DFT results

When the surface step SiH4* + Cl* → SiH3* + HCl* on an Ir(111) slab carrying 7.8 preadsorbed Cl atoms per nm² (1.03 nm² surface supercell) is calculated with rev-vdW-DF2 (remark: not checked against measurements; a pose with a barely broken bond is lower; an adsorbed state may be short-lived; only a state on top of the layer, and a chemisorbed one may have been missed; it may split as it lands; a bond is so stretched that an adsorbate may be little more than its pieces; the layer rearranges into a higher form than its reference, and a lower one may exist; the search may have missed a lower arrangement of the layer), the surface reaction energy ΔE, each adsorbate in its own cell is -1.37 eV.

When the reaction Al(hfac)I* → Al(hfac)* + I* on Al/Cu-terminated η2-CuAl(001) (axes b < c < a) (hfac: hexafluoroacetylacetonate) is calculated with r²SCAN+rVV10//rev-vdW-DF2 (remark: this method puts whole depositions too far uphill), the surface reaction energy ΔE, each adsorbate in its own cell is 0.56 eV.

We ran optB88-vdW//rev-vdW-DF2 on the reaction Zr(N(CH3)2)3(Cp)* → Zr(N(CH3)2)2(Cp)* + N(CH3)2* on Al-terminated D023-ZrAl3(110) (remark: this method puts whole depositions too far uphill) and found that its surface reaction energy ΔE, each adsorbate in its own cell is -2.02 eV.

We ran rev-vdW-DF2 on the reaction NO* → N* + O* on Si/Ti-terminated Ti5Si3(0001) (remark: not checked against measurements; the program warned about an electronic state; an adsorbed atom has sunk below the surface) and found that its surface reaction energy ΔE, each adsorbate in its own cell is -6.46 eV.

When the reaction SiH3Cl* → SiH3* + Cl* on Ni/Si-terminated NiSi(111) precovered with 1.9 Me-amd per nm² (1.54 nm² cell, Me-amd: N,N'-dimethylacetamidinate) is calculated with RPBE//rev-vdW-DF2 (remark: not checked against measurements; an adsorbed state may be short-lived; the layer rearranges into a higher form than its reference, and a lower one may exist; the search may have missed a lower arrangement of the layer), the surface reaction energy ΔE, each adsorbate in its own cell is -1.75 eV.

When HCOOH* → HCOO* + H*, Ru(0001), 1.9 chd nm⁻² precoverage (1.59 nm² cell, chd: 1,3-cyclohexadiene) is calculated with optB88-vdW//rev-vdW-DF2 (remark: not checked against measurements), the surface reaction energy ΔE, each adsorbate in its own cell is -1.06 eV.

When the reaction Si2H6(g) → SiH3* + SiH3* (dissociative adsorption; SiH3 goes to the P atom and SiH3 to the In atom) at the two atoms of one dimer (bare In and bare P) on clean (2×4)-reconstructed (001) surface of InP with mixed dimers (surface cell area 2.77 nm²) is calculated with rev-vdW-DF2//r²SCAN+rVV10 (remark: not checked against measurements), the energy of reaction from isolated reactants to product, at the best site identified is -1.01 eV.

We ran ωB97M-V//r²SCAN+rVV10 on the etch step *Ga + *AsH + HF(g) + NH3(g) → *Ga-F + *AsH-H + NH3(g) (HF splitting its H-F bond over Ga and AsH, with NH3 as the proton's relay) on GaAs(110) passivated by one OH on each outermost Ga and one H on each outermost As (surface unit cell of 1.35 nm²) (remark: not checked against measurements; an adsorbed atom ends beneath the surface; the surface is metastable, as it has a lower form) and found that its minimum ΔE_rxn over the sites sampled (separated reactants → separated products) is -0.14 eV.

When the reaction Si-O + HBr → Si-Br + H-O of one molecule with one Si-O bond in a-MgSiO3 (mean value for 3 representative bonds) is calculated with r²SCAN on r²SCAN+rVV10 geometries (remark: the same calculation in r2SCAN+rVV10 missed its lab check on reaction energies; a learned potential made the glass; the search is unsure in glasses with a metal; many such bonds gave no path; at some sites the attacked bond doesn't fully break; at some sites it includes a lasting rearrangement of the glass), the ΔE_r with respect to the isolated gas molecule and the empty glass host (exothermic if < 0) is 1.76 eV.

We ran RPBE//rev-vdW-DF2 on decomposition of adsorbed Ti(C6H6)2 to adsorbed Ti(C6H6) and adsorbed C6H6 on N/Ti-terminated TiN(100) (remark: this method puts whole depositions too far uphill) and found that its surface reaction energy ΔE, each adsorbate in its own cell is 0.34 eV.

We ran rev-vdW-DF2 on r²SCAN+rVV10 geometries on the reaction Sn-O + H2 → Sn-H + H-O of one molecule with one Sn-O bond in amorphous ZnSnO3 (at one 2 Å bond picked as typical, with the attacked Sn bonded to 5 O, and the leaving O to 2 Sn and 1 Zn at angles of 126° and 132° to the bond) (remark: the same calculation in r2SCAN+rVV10 missed its lab check on reaction energies; a learned potential made the glass; the search is unsure in glasses with a metal; reducing the cations instead may be far more favourable; the attacked bond doesn't fully break) and found that its ΔE_r with respect to the isolated gas molecule and the empty glass host (exothermic if < 0) is 1.04 eV.

We ran r²SCAN+rVV10 on the reaction O-H* + Mn(iPr-amd)2 → O-Mn(iPr-amd)* + HiPr-amd (first ligand exchange; iPr-amd = N,N'-diisopropylacetamidinato) on hydroxylated α-Al2O3(0001) surface (15.3 bridging OH nm⁻²) (surface cell area 1.37 nm²) (remark: not checked against measurements) and found that its reaction energy with both reactants and products at infinite separation is -0.31 eV, its reaction energy for the lowest-energy site found, between separated reactants and separated products is -0.81 eV, its reaction energy to the adsorbed product state, referenced to the separated reactants, before desorption is -1.09 eV and its E_des (product) is 0.78 eV.